Within DFT (r2SCAN), the (001) surface plane of lanthanum gadolinium oxide La2GdO3 (Immm) is found to have a vacuum work function of 2.38 eV.